Formula; Space group; Method; Remark; Calculated band-gap energy [eV]
SrMnAs2; #129; DFT-r2SCAN; -; 0.0
La2Ce3PuN6; #12; DFT-HSE06; -; 0.0
melilite-type Na2LiBe2F7; -; GW (G₀W₀@r2SCAN); -; 12.7
RbK(NH2)2; #6; DFT-HSE06; -; 3.5
BaHgGeS4; #40; DFT-HSE06; -; 3.0
NdAg2In; #225; DFT-r2SCAN; 4f levels left out; 0.0
SrLa2Te3; #164; r2SCAN+rVV10; -; 0.0
C16H16BeN2O3; #2; DFT-HSE06; -; 3.2